Simulation summary

DFT-r2SCAN gives Au2Cu2SnBi in I4mm, tetragonal a volume of 19.2 Å³ per atom.

DFT-r2SCAN predicts that the Pd_Ir defect (site 3 of 3) in La2ScIr4Ga3 in C222, orthorhombic (1 out of 12) has a density of states within about 0.4 eV of the Fermi level of 0.531 states/eV per atom.

DFT-r2SCAN gives the neutral V_Rh defect in a sheet of RhTeCl (36-site supercell, all Δμ = 0 relative to the elemental phases) a formation energy of 2.03 eV.

DFT-r2SCAN gives the Ta_Zr defect in Zr2Pd9Al in P4/mmm, tetragonal (1 out of 4) a lattice constant a of 3.955 Å, a lattice constant c of 11.78 Å, a mean distance from the doped site to its 12 nearest neighbours of 2.777 Å and a change in volume per atom of -0.952 %.

DFT-r2SCAN gives a film with its surfaces parallel to the (001) planes of Ni4Al (~7 Å thick) (remark: doubtful: a missing or small moment may come from starting with too little spin, or none) a density of states within about 0.2 eV of the Fermi level of 1.534 states/eV per atom.

DFT-HSE06 gives a neutral Nb-on-Sn antisite (4-fold site) in Nb4Pt5Sn5 in I-4 (28-atom cell) a computed widest gap near the Fermi level of 0.719 eV, a computed gap between filled and empty levels of 0.719 eV, a net spin moment of the cell of 1 μB and a largest spin moment on one atom of 0.429 μB.

DFT-HSE06 gives the neutral V_Br defect (site 1 of 3) in AgPbBr3 in Pm, monoclinic (35-site supercell, all Δμ = 0 relative to the elemental phases) (remark: doubtful: it includes the strain energy of another functional's geometry) a formation energy of 2.71 eV.

r²SCAN+SOC predicts that BaMgPtGe2 (100) in I-4m2, tetragonal (d_slab = 4.4 Å) (remark: doubtful: it includes the strain energy of another functional's geometry) has a surface energy of 0.72 J/m².